DFT results

Within r2SCAN+rVV10 shifted to the HSE06 gap, C12H28N2O4Pd (P-1) is found to have a refractive index at long wavelengths of 1.60, an electronic permittivity of 2.54, a refractive index at 589 nm of 1.61, a birefringence at long wavelengths of 0.125, a birefringence at 589 nm of 0.139 and a Abbe number of 44.